Calculated properties

At the PBEsol level, tetragonal MoRuAl [I4mm] shows an energy of formation of -0.4 eV per atom.
According to OFR2, hexagonal Ru5Pt [P-6m2] has an energy of formation of 0.0 eV per atom.